| formula | symmetry | case | functional | remark | result |
|---|---|---|---|---|---|
| 4H-SiC(0001), with one OH on each top Si atom | - | reaction O-H* + MoF6 → O-MoF5* + HF, 0.98 nm² cell | r2SCAN+rVV10 | on the hexagonally stacked one of this polytype's two terraces | length of the new Mo-O bond in the product 1.84 Å |
| displacement of H2O from neutral [AuBr3(H2O)] by Br⁻ in water to give the [AuBr4]⁻ anion | - | - | r2SCAN-D4/SMD//B3LYP-D4 with no outer waters | the same calculation in ωB97M-V/SMD missed its lab check; the method's mean absolute error on like measurements is 8.8 log units | base-10 logarithm of the binding constant K at 25 °C 15.8 |
| gas-phase dissociative ionization e⁻ + SnH2Et2 → SnH2Et + C2H5⁺ + 2 e⁻ | - | - | r2SCAN-D4//ωB97X-D3(BJ) | not checked against measurements | minimum energy thermochemically required for the reaction at 0 K 10.72 eV |
| gaseous Y(SH)3 | - | name: tris(sulfanyl)yttrium | PBE0-D3(BJ)//ωB97X-D3(BJ) | not checked against measurements | VIE 9.22 eV; ionization energy (adiabatic) 8.57 eV; EA (vertical) 1.12 eV; EA_ad 1.35 eV; anion vertical electron detachment energy (VEDE) 1.70 eV |
| TiSi2 | Cmcm | slip by [100] on (001), between atomic planes 1.78 Å apart, axes a < c < b | RPBE on r2SCAN geometries | not checked against measurements | unstable stacking fault energy γ_usf with relaxation only normal to the slip plane 1703 mJ/m² |
| amorphous In-Ga-Zn-O (In:Ga:Zn = 2:1:2) | - | In atom (bonded to 6 O; to 5 O without the defect; 2.93 Å from the defect) at an O vacancy (charge +2; the missing O was bonded to 2 In and 2 Zn; nearest metals Zn at 1.8 Å, In at 2.3 Å, Zn at 2.9 Å, In at 2.9 Å and Zn at 3.2 Å) | r²SCAN | not checked against measurements; a learned potential made the glass; without the cell's charged background, about 0.2 eV higher per unit of positive charge; with the core hole its sign may differ | initial-state In 1s binding energy relative to the average for indium in the defect-free film 0.23 eV; initial-state In 1s core-level shift (CLS) from the same atom's binding energy in the pristine structure -0.11 eV |
| Sb-doped wurtzite AlN with Sb on 16.7% of cation sites | - | stress-free, one quasi-random Al40Sb8N48 cell | r2SCAN+rVV10 | - | volume/cation 22.56 Å³; c/a ratio 1.610; internal parameter u averaged over the cell 0.3762 |
| bare Rh(111) | - | Cl atom (in Cl3Si; bonded to Si) of reacted SiCl4 (split into Cl3Si (on Rh) and Cl (on Rh)), coverage 1.01 per nm² | PBEsol ΔSCF on r2SCAN+rVV10 geometries | its lab check passed, but had no case like this; other products may be lower | Cl 2p3/2 binding energy (referenced to the Fermi level, calibrated to one measured line) 199.08 eV |
| one I atom replacing one Si atom 4.2 Å under the Si-terminated (10-12) face of TaSi2 | - | - | rev-vdW-DF2 | - | signed vertical distance of I above the clean slab's top atoms -4.09 Å; off-center displacement of I 0.07 Å; shortest I–Ta distance 2.68 Å; shortest I–Si distance 2.81 Å; q_Bader(I) -0.54 e; maximum displacement of the host atoms 0.30 Å |
| gaseous TaS | - | name: tantalum monosulfide | B2GP-PLYP-D3(BJ)//ωB97X-D3(BJ) | not checked against measurements; a ground state's spin is unsure | VIE 7.47 eV; ionization energy (adiabatic) 7.46 eV |
| a-InGaZnO4 | - | O atom (bonded to 2 In, 1 Ga and 1 Zn; 3.03 Å from the defect) at an O vacancy holding two H (charge 0; as two H on metals; the missing O was bonded to 1 In and 2 Ga; nearest metals Ga at 2.0 Å, Ga at 2.0 Å, In at 2.4 Å, Zn at 2.9 Å and Zn at 3.0 Å) | HSE06 on r2SCAN geometries | such values missed their lab check; a learned potential made the glass | ¹⁷O NMR quadrupolar coupling parameter C_Q 4.81 MHz |
| HfZrO4 | Pc | interstitial H, net spin 1 μB at charge 0 and 0 μB at charge -1 | HISS | one charge is never the lowest (negative U); a lower electronic state was found; the host also self-traps holes; such values missed their lab check | vertical optical emission energy, defect to valence band, charge -1 before capture 1.07 eV |